Computed values

SrRh₄P₃ (P4/mmm, No. 123), [110]–[001] shear strain: +1.2%; DFT-r2SCAN; DOS near EF (about ±0.2 eV) 0.326 states/eV per atom; E_strained − E_unstrained 0.294 meV per atom; shear stress σs 0.500 GPa
Ag4Sn (C2/m), +1.2% biaxial strain in the (100) plane; DFT-HSE06 (remark: doubtful); DOS near EF (about ±0.2 eV) 0.214 states/eV per atom
Co₃PtNi₂ (P3m1, No. 156); DFT-r2SCAN; average volume per atom 11.7 Å3/atom
MgCrMoO₆ (Cm, No. 8); DFT-PBEsol; density 3.733 g/cm³; mean NN distance 1.783 Å; unit cell dimension a 9.861 Å; lattice parameter b 3.719 Å; length of lattice vector c 6.656 Å; angle β between the conventional lattice vectors a and c 102.1 °
MnV (Pm-3m); r²SCAN-L; DOS near EF (about ±0.2 eV) 0.308 states/eV per atom; average Fermi velocity 5.264 10⁵ m/s
MnFe₈Co₂Ni (Pmm2, No. 25), lattice fixed to that of MnFe₈Pt₂Ni; DFT-HSE06 (remark: doubtful: the cell isn't fully relaxed); magnetic moment 2.81 μB per atom
Hg₅ZnSe₅Te (P3, No. 143), under biaxial strain of +3% in the (0001) plane; OFR2; calculated band gap Eg 0.00 eV
Fe₆GaAl (P4/mmm, No. 123); DFT-PBEsol; magnetic moment 1.69 μB per atom
Sr₄TaNbN₂O₆ (Amm2, No. 38); DFT-PBEsol; enthalpy of formation -2.61 eV atom⁻¹
Pb₃Zn₃S₂Se₄ (P-3m1, No. 164); SevenNet-l3i5 (machine-learned potential); average volume per atom 23.5 Å3/atom
21H-SiC, +2% (0001) biaxial strain, out-of-plane dimension fixed; DFT-HSE06; calculated minimum vertical band gap 3.671 eV; directionally averaged hole effective mass (harmonic mean) 0.538 m₀; E_strained − E_unstrained 15.74 meV per atom; avg. in-plane stress (+ = tension) 11.74 GPa; vs measured: unstrained SiC (alpha, wurtzite, P63mc): hole mass = 1 m_e (300 K); unstrained SiC (cubic, F-43m): smallest direct gap = 6.0 eV (300 K)
Zr₂W₂N₃ (C2/m, No. 12), uniaxial strain ε = +0.8% along [100]; PET-OMat-S (machine-learned potential); average volume per atom 12.6 Å3/atom
Pb3Y2MoO9 (P-3m1); r²SCAN-L; directionally averaged hole effective mass (harmonic mean) 1.923 m₀
Ti₃Sn (Pm-3m, No. 221), under biaxial strain of -1.2% in the (110) plane; DFT-HSE06; DOS near EF (about ±0.2 eV) 0.825 states/eV per atom; E_strained − E_unstrained 4.321 meV per atom; avg. in-plane stress (+ = tension) -3.271 GPa
BaMn₂F₆ (P-31m, No. 162), parallel spin alignment; PBEsol+SOC; maximum site-projected spin moment 4.548 Bohr magnetons; maximum absolute m_orb over all atomic sites 0.000 Bohr magnetons
Fe₄Pt₃Ag₂ (C2/m, No. 12); DFT-PBEsol; DOS near EF (about ±0.2 eV) 0.754 states/eV per atom; electron spin polarization in an energy window around EF -57.56 %; maximum site-projected spin moment 2.888 Bohr magnetons